Simulation summary

crystal, space group, lab value, functional, result
C14H8ClCuN5O4, Cc, -, r2SCAN+rVV10 shifted to the HSE06 gap, refractive index in the long-wavelength limit 1.82; high-frequency dielectric constant 3.31; n(589 nm) 1.87; birefringence in the long-wavelength limit 0.428; optical birefringence at 589 nm 0.484; Abbe number 22
CsCuCdF6, "Imma, orthorhombic", -, r2SCAN shifted to the HSE06 gap, refractive index in the long-wavelength limit 1.65; high-frequency dielectric constant 2.73; n(589 nm) 1.71; birefringence in the long-wavelength limit 0.099; optical birefringence at 589 nm 0.141; Abbe number 13
C15H15N3S, "P-1, triclinic", -, r2SCAN+rVV10 shifted to the HSE06 gap, refractive index in the long-wavelength limit 1.90; high-frequency dielectric constant 3.60; n(589 nm) 1.99; birefringence in the long-wavelength limit 0.486; optical birefringence at 589 nm 0.615; Abbe number 11
NaAg2CrBr6, "R3, rhombohedral", -, r2SCAN+U+rVV10 shifted to the HSE06 gap, refractive index in the long-wavelength limit 2.10; high-frequency dielectric constant 4.39; n(589 nm) 2.27; birefringence in the long-wavelength limit 0.026; optical birefringence at 589 nm 0.033; photon energy at which the direct absorption coefficient reaches 1 μm⁻¹ 2.31 eV
Ca3YMn3O3(BO3)4, "Pm, monoclinic", -, r2SCAN+U shifted to the HSE06 gap, refractive index in the long-wavelength limit 1.86; high-frequency dielectric constant 3.45; n(589 nm) 1.90; birefringence in the long-wavelength limit 0.048; optical birefringence at 589 nm 0.055; Abbe number 26
Na2CdSi2S6, "Cc, monoclinic", -, r2SCAN shifted to the HSE06 gap, refractive index in the long-wavelength limit 2.09; high-frequency dielectric constant 4.37; n(589 nm) 2.16; birefringence in the long-wavelength limit 0.022; optical birefringence at 589 nm 0.028; Abbe number 21
Na3Li3CoF8, "C2/m, monoclinic", -, r2SCAN+U shifted to the HSE06 gap, refractive index in the long-wavelength limit 1.39; high-frequency dielectric constant 1.93; n(589 nm) 1.39; birefringence in the long-wavelength limit 0.001; optical birefringence at 589 nm 0.001; Abbe number 91
SrNiF4, P21/c, -, r2SCAN+U shifted to the HSE06 gap, refractive index in the long-wavelength limit 1.51; high-frequency dielectric constant 2.27; n(589 nm) 1.52; birefringence in the long-wavelength limit 0.020; optical birefringence at 589 nm 0.021; Abbe number 80
Ba4PbF10, I4/mmm, -, r2SCAN shifted to the HSE06 gap, refractive index in the long-wavelength limit 1.57; high-frequency dielectric constant 2.46; n(589 nm) 1.58; birefringence in the long-wavelength limit 0.002; optical birefringence at 589 nm 0.003; Abbe number 62
Ta2O5, Cmcm, "Ta2O5 (phase not stated): refractive index 2.28 (at 400 nm), electronic permittivity 4.8", r2SCAN shifted to the HSE06 gap, refractive index in the long-wavelength limit 2.01; high-frequency dielectric constant 4.03; n(589 nm) 2.05; birefringence in the long-wavelength limit 0.098; optical birefringence at 589 nm 0.101; Abbe number 33
ErHBrCl, "P-3m1, trigonal", -, r2SCAN+rVV10 shifted to the HSE06 gap, refractive index in the long-wavelength limit 2.03; high-frequency dielectric constant 4.11; n(589 nm) 2.08; birefringence in the long-wavelength limit 0.086; optical birefringence at 589 nm 0.099; Abbe number 29
C10H18N2NiO8, "P21/c, monoclinic", -, r2SCAN+rVV10 shifted to the HSE06 gap, refractive index in the long-wavelength limit 1.66; high-frequency dielectric constant 2.76; n(589 nm) 1.69; birefringence in the long-wavelength limit 0.174; optical birefringence at 589 nm 0.194; Abbe number 26